Within MACE-MPA-0 (machine-learned potential), Au2Ag intermetallic (space group I4/mmm) is found to have a formation energy of -0.02 eV per atom.